| Crystal | Symmetry | Theory | net spin magnetisation including spin-orbit coupling [μB per formula unit] |
|---|---|---|---|
| Ca5HSn3 | I4/mcm, #140 | r2SCAN | 0.59 |
| AuMg3Y4 | P4/mmm, #123 | r2SCAN | 0.70 |